Simulation summary

Formula, Symmetry, System, Method, Electron work function [eV]
MgAgAs-type ScAuSn, -, (100) slab, DFT (r2SCAN), 3.87
Mn5Co6Al, No. 65, (132) slab, DFT (r2SCAN), 4.45
D011 NiAl3, -, "(100) slab, NSP calculation", DFT (r2SCAN), 4.30
SrPd2As2, No. 139, (105) slab, DFT (r2SCAN), 3.31
ErNiO3, No. 62, (11-3) slab, DFT (r2SCAN), 5.95
TiTaSi, Fddd, (130) surface, DFT (r2SCAN), 4.42
TaRhGe, No. 62, (112) slab, DFT (r2SCAN), 4.67
Eu2ZnGe3, P63/mmc, (10-14) surface, DFT (r2SCAN), 3.69
Ti2In, No. 164, (0001) slab, DFT (r2SCAN), 3.69
Ti4CN2, No. 63, (023) slab, DFT (r2SCAN), 3.58
GdGaSn2, No. 63, (131) slab, DFT (r2SCAN), 3.83
TaIr2Zn, No. 139, (114) slab, DFT (r2SCAN), 4.31